Computed values

[LDA] ordered Sn0.5Ge0.5S(010) slab in Cm, film 7.7 angstroms in thickness: electron affinity = 4.09 eV
[PBEsol] ordered PtGe0.5Si0.5 in Pmn2_1, substitutional aluminum on the germanium site, sublattice concentration 1/8: lattice constant a = 3.618 Å, lattice constant b = 5.692 Å, lattice constant c = 6.010 Å, mean distance from the doped site to its 8 nearest neighbours = 2.653 Å, change in volume per atom = -0.426 %
[optB88-vdW] Mg2Sc in P6_3/mmc, neutral scandium-site vacancy, calculated in a cell of 24 atoms: density of states within about 0.4 eV of the Fermi level = 1.069 states/eV per atom
[PBE+D3(BJ)] WSeTe in P6_3mc, substitutional phosphorus on the selenium site, sublattice concentration 1/8: calculated widest gap near the Fermi level = 0.214 eV, calculated gap between filled and empty levels = 0.000 eV
[PBEsol] Pt3Au in Pm-3m: volume = 15.6 Å³ per atom
[SCAN] ordered Mg2Sn0.5Si0.5O4 in P2/m: calculated widest gap near the Fermi level = 3.969 eV, calculated gap between filled and empty levels = 3.969 eV
[PBEsol] MnP-type NiSi(100) slab, film 7.6 angstroms in thickness: work function = 4.86 eV [observed: NiSi (Pnma): work function = 4.84 eV (approximate value)]
[LDA] HfSnO4 in Cmmm, Sb substituting for Sn, under +3% of biaxial strain in the (001) plane ({001} on the underlying tetragonal axes), 1 in 4 (remark: doubtful): net spin moment of the cell = 0.000 μB, largest spin moment on one atom = 0.000 μB
[PBEsol] rhombohedral Al4C3 in R-3m, neutral Al vacancy (site 1 of 2), 28-atom cell (remark: doubtful: the moment doesn't fit the electron count, so bands are partly filled on this k-mesh): net spin moment of the cell = 0.719 μB, largest spin moment on one atom = 0.063 μB
[PBE+D3(BJ)] ordered In0.125Ga0.125Al0.75As in P1: mean electron effective mass = 0.10 electron masses
[PET-OMat-S (machine-learned potential)] ordered Si0.5Ge0.25Sn0.25 in P3m1, substitutional phosphorus on the germanium site, sublattice concentration 1/9: substitution energy = -0.29 eV
[PBE+D3] InGaS3 in R32: formation energy = -0.63 eV per atom